First-principles data

At the TASK level, As2OSeS (space group P1) (-2.4% biaxial strain in the (010) plane, other dimensions held) shows a computed smallest direct gap of 1.436 eV.
According to PBEsol+DMFT, Ni5Al (space group Cmmm) (uniaxial strain ∥ [001]: -1.5%) has a largest lasting moment of a d shell in the paramagnet of 0.193 μB, a largest instantaneous moment of a d shell of 1.022 μB and a mass enhancement of the quasiparticles of 1.821.
According to HISS, WMoSi2C4 (space group P3m1) has a density of states within about 0.2 eV of the Fermi level of 0.225 states/eV per atom.
At the DFT (LDA) level, BaTlO6I (space group P312) (remark: doubtful: it includes the strain energy of another functional's geometry) shows an energy of formation of -1.5 eV/atom.
According to PET-MAD-S 1.6 (machine-learned potential), HfZrO4 (HZO) (space group I-4m2) (-1.5% (001) biaxial strain) has a volume of 14 Å³/atom.
According to r²SCAN-L, Ta2NbWRu2 (space group Cmmm) (+3% uniaxial strain along [001]) has a density of states within about 0.2 eV of the Fermi level of 0.662 states/eV per atom.
At the HSEsol level, AuSi (space group Immm) (lattice fixed to that of CuSi) shows a computed band gap of 0.0 eV.
At the PET-OMAD-S (machine-learned potential) level, Ag5Cu3 (space group P4/mmm) shows a bulk modulus of 127 GPa.
According to PBEsol+D3, Cu2CdSiSe2Te2 (space group C2) (remark: doubtful: it includes the strain energy of another functional's geometry) has an energy of formation of -0.2 eV/atom.
According to r²SCAN+rVV10, Mg2NbPd3 (space group P4/mmm) (+2% (100) biaxial strain) has a density of states within about 0.2 eV of the Fermi level of 0.419 states/eV per atom.
At the hybrid DFT (HSE06) level, InAu2Sb (space group Pm) (uniaxial strain ∥ [010]: -1.5%) (remark: doubtful: it relaxed to a cell whose proportions differ from the given one's by over 8%; without LO-TO splitting) shows a top optical phonon of 141 cm-1.
According to r²SCAN+D3(BJ)-ATM, MgGeP2O8 (space group C2/m) has an energy of formation of -2.4 eV/atom.
At the DFT (LDA) level, Pd3Cd (space group R-3m) shows a volume of 15 Å³/atom.
According to PET-OMAD-S (machine-learned potential), LiBeP (space group P4/nmm) (uniaxial strain ∥ [001]: +0.75%) has an energy relative to the unstrained cell of 0.232 meV/atom and a uniaxial stress, positive in tension of 0.796 GPa.
At the DFT (LDA) level, Sn4S5 (space group I4/m) (+2.4% (110) biaxial strain) shows a volume of 24 Å³/atom.
At the DFT (LDA) level, Mg3Ir2RhSn3 (space group P-62m) shows a volume of 17 Å³/atom.